DFT results

When an In atom (bonded to 5 O; 2.56 Å from the defect) at interstitial H (charge +1; as a hydroxyl; nearest metals Ga at 2.6 Å, In at 2.6 Å, Zn at 2.6 Å, Zn at 2.9 Å and Ga at 3.2 Å) in InGaZnO$_{4}$ in the amorphous phase is calculated with HSE06 on r²SCAN geometries (remark: such values missed their lab check, which had only other elements; a learned potential made the glass; includes a lasting rearrangement of the glass), the C_Q(¹¹⁵In) is 204 MHz.